* alpha-Al2O3 (space group R-3c), Cl on O's site next to a vacancy of Al, charge +1, spin 1/2, about C1 symmetry, nucleus: Al with 6 O at 1.80 to 1.98 Å, 1.92 Å from the atom with the most spin: r²SCAN on HSE06 geometries (remark: the ground state is unsure; the sign means little, as η is near 1) aluminum-27 nuclear quadrupole coupling eQV_zz/h 5.50 MHz